First-principles data

compound  space group  case  theory  misfit strain for the best simple lattice match to Mg(0001) [%]  smallest commensurate supercell area on Mg(0001) with at most 2% strain [Å²]
Sc7Si2Te2  Imm2, orthorhombic  substrate: Mg(0001)  r2SCAN  20.6  210